r2SCAN shifted to the HSE06 gap predicts that La3 O12 Sc4 Y1 [Pm] has an onset of direct absorption at 1 per μm of 6.05 eV, a calculated onset above band gap of 0.13 eV, an onset of direct absorption at 10 per μm of 6.36 eV, a direct absorption at 589 nm of 0.00 per μm and an efficiency of an ideal solar cell 0.5 μm thick by direct absorption of 0.0 %.